DFT results

HISS predicts that gamma-MnO2 (space group C2/m) (remark: not the ground state) has a net magnetic moment μ of 1.00 μ_B/atom.